Computed values

According to r²SCAN, Te replacing Br (TeBr) (site 1 of 2) in AgBr6Na2Sb [R3, rhombohedral] (1 in 24) has a total magnetization of the cell of 1 μ_B and a maximum spin magnetic moment on a single atom of 0.429 μ_B.